Computed values

- an O vacancy near the interface of amorphous Y2O3 on amorphous SiO2, 5.6 Å into the amorphous SiO2 from interface 1, at a site bonded to 2 Si: r2SCAN (remark: one site in one model; shallow levels aren't counted; includes a wider rearrangement of the stack) lowest-formation-energy charge state with the Fermi level at the valence band edge of amorphous Y$_{2}$O$_{3}$ 2 e, equilibrium charge state at E$_{F}$ = E$_{C}$ in a-Y$_{2}$O$_{3}$ 0.00 e